First-principles data

compound & symmetry & case & theory & remark & result \\
\hline
interstitial oxygen in amorphous indium gallium oxide (In:Ga = 3:1) & - & at a site where it rests at charge 0 as a peroxide ion, with O bonded to In at 2.13 Å, In at 2.32 Å, In at 2.38 Å, and O bonded to In at 2.14 Å, In at 2.15 Å, Fermi level at the conduction band minimum, against ½O2 & DFT-r2SCAN & a learned potential made the glass; not checked against measurements, and a related check on crystals missed; one site in one model; includes a lasting rearrangement of the glass & energy of formation for charge state -2 -0.35 eV \\
Ti at the Σ7 (111) twist grain boundary in fcc Cu & - & one solute atom per 1.16 nm² & DFT-r2SCAN & this method missed its lab check & solute binding energy at the most stable site relative to a substitutional site in bulk Cu, negative if bound -0.22 eV \\
rock-salt TiN(001) / Al-terminated θ-CuAl2(110) junction & - & layers listed bottom to top, 12:5 commensurate supercell, up to 2.2% strain, close-packed directions misaligned by 16° between successive crystals & RPBE & the same calculation in r2SCAN missed its lab check; an idealized interface; a lower structure may exist & adhesion energy of CuAl$_{2}$ on TiN 0.69 J/m2 \\
amorphous SiO2 with 4.1 OH per nm² & - & reaction [C2H3O2]* + Mo(cht)(CO)3 → [C2H3O2]Mo(cht)(CO)2* + CO (Mo(cht)(CO)3 = tricarbonyl(cycloheptatriene)molybdenum) at a full inhibitor layer of acetic acid (bound by AcOH + OH* → C2H3O2* + H2O; 3.4 per nm²), less one molecule per cell,, 1.45 nm² cell & HSE06-D3(BJ)//r2SCAN+rVV10 & not checked against measurements; one patch of a glass that a learned potential made; the slab has a lower form & reaction energy to the adsorbed products, relative to the separated reactants 0.53 eV; overall energy change of reaction from isolated reactants to isolated products 0.78 eV \\
polar orthorhombic (Pca21) Hf0.5Zr0.5O2 & - & (011) film at 0% biaxial strain, one quasi-random Hf16Zr16O64 cell & r2SCAN+rVV10 & - & calculated density 8.269 g/cc; effective polar optical phonon frequency 310 cm^-1 \\
polar o-phase (Pca21) Hf$_{0.5}$Zr$_{0.5}$O$_{2}$ (111) film with 5 layers of metal ions and vacuum on both sides & - & polarization along c, alternating Hf and Zr planes, 1 O per 45 Å² cell on each surface replaced by 2 Cl each & PBEsol on r2SCAN+rVV10 geometries & not checked against measurements; it may have no barrier to the lower form; only metastable & vacuum level on the side the polarization points toward minus that on the opposite side -2.01 eV \\
bare Mo(110) surface & - & bis(ethylcyclopentadienyl)ruthenium adsorbed on a full inhibitor layer of 3-hexyne (bound by hexyne → C6H9* + ½ H2; 3.3 per nm²), less one molecule per cell,, lateral cell area: 1.54 nm² & transition-state theory on r2SCAN+rVV10 & not checked against measurements; with estimated vibrations & Arrhenius activation energy of molecular desorption at 250 °C 0.61 eV; log10(A$_{des}$ / s⁻¹) for molecular desorption at 250 °C 18.2; log10 of the rate constant for non-dissociative desorption in s⁻¹ at 150 °C 11.0; log10 of the rate constant for non-dissociative desorption in s⁻¹ at 250 °C 12.4 \\
TiBr4 adsorbed on hydroxylated monoclinic ZrO2(-111), with 4.5 bridging OH per nm² & - & coverage 0.75 per nm², intact & r2SCAN+rVV10 & a bond of the surface opens & shortest adsorbate–surface Br–Zr distance 2.91 Å; shortest adsorbate–surface Ti–O distance 1.93 Å; min. d(H···Br), H-bond with surface O-H as the donor 2.18 Å; maximum adsorption-induced Br–Ti bond length change 0.321 Å \\
gallium zinc oxide (amorphous, 5 Ga per 1 Zn) & - & Ga atom (neighbours O at 1.85, 1.86 and 1.88 Å; H at 1.69 and 1.76 Å; nearest metal Ga at 2.86 Å; 1.64 Å from the defect) at an O vacancy holding two H (charge 0; as two H on metals; the missing O was bonded to 3 Ga; nearest metals Ga at 1.6 Å, Ga at 2.0 Å, Ga at 2.1 Å, Ga at 3.5 Å and Ga at 3.5 Å) & LAK ΔSCF on r2SCAN geometries & not checked against measurements; a learned potential made the glass & Ga 2p XPS binding energy shift vs. the mean over Ga atoms in the defect-free film 0.13 eV \\
M-phase (P21/c) HfO$_{2}$ (111) film with 5 layers of metal ions and vacuum on both sides & - & HCl adsorbed on both faces, 3 per 49 Å² on each & r2SCAN+rVV10 & not checked against measurements; sensitive to the arrangement of H; the k-mesh can miss a band edge & ionisation potential referenced to the higher of the two faces' vacuum levels 7.54 eV; IE (lower-E$_{vac}$ face) 7.49 eV; depth of the conduction band minimum below the higher of the two surface vacuum levels 3.51 eV; electron affinity E$_{ea}$ of the termination with the lower vacuum energy 3.46 eV; calculated energy band gap (counting any surface states) 4.03 eV \\
indium zinc oxide (amorphous, 1 In per 3 Zn) & - & O atom (bonded to 1 In and 3 Zn at 2.04 to 2.12 Å), defect-free quenched configuration #3 & HSE06 on r2SCAN geometries & such values missed their lab check; a learned potential made the glass & ¹⁷O quadrupole coupling constant (C_Q) -2.50 MHz \\
HCHO adsorbed on a β-Si$_{3}$N$_{4}$(0001) surface terminated with 6.0 NH$_{2}$ nm⁻² and 6.0 NH nm⁻² & - & coverage 0.67 per nm², reacted: CH4NO (with NH2 from the surface, on Si) & rev-vdW-DF2//r2SCAN+rVV10 & not checked against measurements; other products may be lower & E$_{ads}$ for reactive adsorption from the gas phase (negative if exothermic) -1.16 eV \\
amorphous 10:1:1 indium-gallium-zinc oxide & - & O atom (bonded to 2 In and 1 Zn; 2.80 Å from the defect) at an O vacancy holding one H (charge +1; as H on metal; the missing O was bonded to 3 In; nearest metals In at 2.1 Å, In at 2.3 Å, In at 2.4 Å, In at 2.9 Å and Zn at 3.2 Å) & DFT-r2SCAN & not checked against measurements; a learned potential made the glass; without the cell's charged background, about 0.2 eV higher per unit of positive charge; with the core hole its sign may differ & ΔE$_{B}$(O 1s, initial state) with respect to the pristine-film O average -0.15 eV; defect-induced initial-state shift in the O 1s binding energy of the same atom 0.18 eV \\
the gas-phase reaction HCl + Si(OH)3(Si(OH)3) → SiH(OH)3 + SiCl(OH)3 & - & second reactant: a molecular model of an oxygen vacancy, which is an Si-Si bond; surface modeled: silica & ωB97M-V//ωB97X-D3(BJ) & - & Eckart tunnelling factor κ at 100 °C for the highest TS 1.8; Eckart tunnelling factor κ at 200 °C for the highest TS 1.4; Eckart tunnelling factor κ at 300 °C for the highest TS 1.3; Eckart tunnelling factor κ at 400 °C for the highest TS 1.2 \\
aqueous conversion of [Sr(NH3)(OH)(H2O)5]⁺ (pentagonal bipyramidal, singlet) to [Sr(NH3)(OH)(H2O)6]⁺ (dodecahedral, singlet) & - & equation balanced using liquid H2O & PBE0-D3(BJ)/SMD//B3LYP-D4 with no outer waters & not checked against measurements & ΔG°(25 °C) -2.1 kJ mol⁻¹ \\
pristine Ag(111) & - & ordered monolayer of the thiol C10H5F17S (R-SH → RS* + ½ H2, R = 1H,1H,2H,2H-perfluorodecyl), Γ = 2.32 molecules nm⁻², 1/cell & BEEF-vdW on rev-vdW-DF2 geometries & not checked against measurements & work function of the unfunctionalized surface 4.63 eV \\
Ga/Ta co-substituted rutile TiO$_{2}$ (3 Ga and 3 Ta per 8 f.u., each replacing one Ti) & - & one quasi-random cell, stress-free, space group Imm2 & r2SCAN+rVV10 & not checked against measurements & Ti effective coordination number 5.6; maximum titanium offset with respect to its site in the ideal structure 0.19 Å; average Ta–ligand bond length 1.976 Å; shortest Ta–X bond (X = any bonded atom) 1.904 Å; Ta effective coordination number 5.8; maximum tantalum offset with respect to its site in the ideal structure 0.13 Å \\
Be + Fe system (two neutral atoms in free space) & - & collision: head-on, energy: CM frame, electronic state: lowest found & scalar-relativistic r2SCAN & not checked against measurements & classical turning point at 1 eV 1.481 Å; classical turning point at 3 eV 1.332 Å; classical turning point at 10 eV 1.096 Å; classical turning point at 30 eV 0.872 Å; classical turning point at 100 eV 0.655 Å; classical turning point at 300 eV 0.4612 Å \\
WF$_{6}$ on Si$_{0.5}$Ge$_{0.5}$(100) with mixed Si–Ge dimers, OH on the Si end and H on the Ge end, on alternate sides of the row & - & not dissociated, surface concentration 0.82E14 cm-2 & r2SCAN+rVV10 & one random arrangement of the alloy & sum of the net atomic Bader charges over the adsorbate -0.23 e; vacuum-level change caused by the adsorbate 0.66 eV \\
vapor-phase SiH$_{2}$Cl$_{2}$ addition to MoO$_{2}$Br$_{2}$ producing MoO(SiH$_{2}$ClO)Br$_{2}$Cl & - & - & ωB97X-D3(BJ) & - & ΔS‡(298 K, 1 bar) relative to separated reactants on the singlet surface -181.1 J/(mol K); ZPE correction to the singlet barrier height measured from the isolated reactants 3.6 kJ mol⁻¹ \\
gas-phase reaction SiMe2(OMe)2 → SiHMe2(OMe) + HCHO & - & - & PBE0-D3(BJ) & not checked against measurements & one-step enthalpy of the transition state relative to the reactants at 298 K 287.8 kJ mol⁻¹; one-step activation entropy at 298 K and 1 bar -11 J/(mol K) \\
cubic C & Fd-3m & stretched along [111] with all other stress components relaxed to a constant 8 GPa hydrostatic pressure, stress and strain in excess of their hydrostatic values & DFT-r2SCAN & - & stiffness of the softest long-wavelength acoustic mode at a tensile strain of 12.5% 115.4 GPa \\
face-centered cubic La & - & r2SCAN-optimized geometry & LAK + Boltzmann transport with a constant mean free path & the same calculation in r2SCAN missed its lab check; the structure isn't fully relaxed; the lattice has imaginary phonons at 295 K in one or more functionals & 295 K Hall concentration (unsigned, from the mean Hall coefficient) 68.4 ×10²² cm⁻³; carrier Hall mobility normalised to a mean free path of 1 nm at 295 K 0.112 cm² V⁻¹ s⁻¹ \\
bare W(110) surface & - & reaction Mo(NtBu)2(NMe2)2 → Mo(NtBu)2(NMe2)* + NMe2* (Mo(NtBu)2(NMe2)2 = bis(tert-butylimido)bis(dimethylamido)molybdenum) at a full inhibitor layer of bis(dimethylamino)dimethylsilane (bound by SiMe2(NMe2)2 → SiC4H12N* + C2H6N*; 1.3 per nm²), less one molecule per cell,, 1.48 nm² periodic slab, gas held at 10 Pa & transition-state theory on optB88-vdW//r2SCAN+rVV10 & not checked against measurements; an unconfirmed saddle; the inhibitors move aside, over an unknown barrier; with estimated vibrations & log10 of the reverse rate constant in s⁻¹ at 250 °C 7.4; log10 of the reaction probability at 250 °C 0.0 \\